In₂Hf₂C in R-3m, No. 166
functional: DFT-PBEsol
formation energy: -0.58 eV per atom